[transition-state theory on rev-vdW-DF2//r2SCAN+rVV10] bare Si(100), with buckled dimers (p(2×2)), etch step CH2F2(g) → CH2F (on 1 Si) + F (on 1 Si) (CH2F2 breaking its C-F bond), 1.18 nm² cell (remark: not checked against measurements): base-10 logarithm of the reaction rate in s⁻¹ per unoccupied site, starting from the gaseous reactant at 1 Torr and 25 °C = 2.0, base-10 logarithm of the reaction rate in s⁻¹ per unoccupied site, starting from the gaseous reactant at 1 Torr and 250 °C = 2.0, base-10 logarithm of the reaction rate in s⁻¹ per unoccupied site, starting from the gaseous reactant at 1 Torr and 600 °C = 2.3, log10 k (k in s⁻¹, reaction from the adsorbed state, 25 °C) = 9.1, log10 k (k in s⁻¹, reaction from the adsorbed state, 250 °C) = 10.5